Simulation summary

Calculations on Si: silicon with 1 N and 2 O added, and 2 Si removed, in charge state −1, structure 0111a0 with our DFT code (PBEsol) yield a net change in energy since the start of -0.21 eV.
With r²SCAN, we obtain for nickel cadmium boride (Ni₄CdB₄) (No. 71) an E_f of -0.19 eV/atom.
With HSE, we obtain for rubidium mercury oxide (Rb₂HgO₂) (No. 139) a calculated smallest direct gap of 3.65 eV.
Calculations on Sc₂Po₃ (No. 166) with r2SCAN+rVV10 yield a theoretical density of 7.38 g/cm3 and a cohesive energy Ec of 4.22 eV/atom.
With r2SCAN+rVV10, we obtain for the (010) face of molybdenum zinc boride (Mo₂Zn₃B₂) (No. 65) (another cut) a work function Φ of 4.62 eV.
Calculations on lanthanum indium bromide (La₂InBr) (No. 166) with r2SCAN+rVV10 yield an average volume per atom of 32.3 Å^3/atom.
Calculations on RhOF (No. 14) with r²SCAN yield a net magnetic moment μ of 0.00 μB per atom.
With HSE06, with the vacuum from r2SCAN+rVV10, we obtain for the (001) face of SbOCl (antimony oxychloride) (No. 129) a HSE06 ionisation potential (IP) for the lowest-energy facet of 7.56 eV and a HSE06 electron affinity of 4.86 eV.
With HSE, we obtain for magnesium gallium phosphide (Mg₃GaP₃) (No. 14) a calculated smallest direct gap of 2.53 eV.
With PBEsol (on a learned potential's structures, which DFT didn't relax again where its forces were small, with any size correction from that potential's own relaxations), we obtain for ilmenite-type zinc metagermanate (ion: Zn, by: vacancy, directions: 1) a Zn vacancy migration barrier of 0.58 eV.
With our DFT code (LDA, rigid bands), we obtain for H|Ge4|H at −2.5% strain with 4.5×10¹² electrons per cm² a band gap change due to the Stark effect of -27 meV, a V_gate of 1.33 V and a capacitive effective thickness of 2.22 nm.
Calculations on InSb strained by −1% with VASP (mBJ) yield a radiative recombination coefficient B of 0.218 10⁻¹⁰ cm³/s, a base-10 logarithm of the direct electron Auger coefficient of -25.55 cm⁶/s and a lowest indirect valley (X or L) energy above the direct valley of 0.627 eV.
Calculations on potassium calcium bismuth oxide (KCaBi₂O₆) (No. 26) with GGA-PBEsol yield a net magnetic moment μ of 0.00 μB per atom.
Calculations on ordered Mg₀.₂₅Zn₀.₇₅Te (No. 62) with r2SCAN+rVV10 yield an average volume per atom of 29.8 Å^3/atom.
Calculations on thorium manganese silicide (ThMn₂Si₂) (No. 139) with r²SCAN yield an E_f of -0.64 eV/atom.
Calculations on intermetallic BaZn (No. 221) with GGA-PBE yield an E_f of -0.18 eV/atom.
Calculations on Cs9Sb2I3 (P-3m1) with r2SCAN+rVV10 yield a theoretical density of 3.11 g/cm3, an energy relative to competing phases of 318 meV atom⁻¹ and a cohesive energy Ec of 2.00 eV/atom.
Calculations on intermetallic Y₅CuPb₃ (No. 193) with GGA-PBE yield an E_f of -0.54 eV/atom.
Calculations on MgIn₂Se₄ (magnesium indium selenide) (No. 82) with HSE06+D3 yield an E_f of -0.86 eV/atom.
Calculations on europium rhodium arsenide (EuRh₂As₂) (No. 139) with r²SCAN yield an average volume per atom of 19.1 Å^3/atom.
With GGA-PBE, we obtain for intermetallic CaNi₄Zn₂ (No. 136) an E_f of -0.19 eV/atom.
Calculations on BaPr3Ni4 (P2/c) (no spin) with r²SCAN yield an average volume per atom of 24.2 Å^3/atom.
Calculations on beryllium cobalt oxide (BeCo₂O₄) (No. 62) with r²SCAN yield a calculated band gap Eg of 1.38 eV.
Calculations on a H interstitial defect (Hᵢ) in intermetallic Y₃Pd₂ (No. 148) with r²SCAN yield an E_bind (single H interstitial) of 1.02 eV, a ΔV on adding one H atom of -0.5 Å3 and a change in total cell magnetisation on addition of one hydrogen atom of 0.00 μ_B.